{"compound": "SiCO glass without hydrogen (carbon content 9 at.%, represented by Si42C10O64)", "system": "reaction Si-C + HF → Si-F + H-C of one molecule with one Si-C bond, one site selected for low TS energy, d(Si–C) = 1.97 Å, attacked Si with 2 O and 2 C neighbors, leaving C with 4 Si, ∠Si–C–Si = 84°, 104°, 129° from the attacked bond", "method": "r²SCAN+rVV10", "remark": "the glass is a bond-switching model", "calculated gap of the cell at Γ (before the molecule comes) [eV]": 5.29, "calculated gap of the cell at Γ (with the molecule beside it, before it reacts) [eV]": 5.26, "calculated gap of the cell at Γ (at the transition state) [eV]": 5.24, "calculated gap of the cell at Γ (in the product) [eV]": 5.22}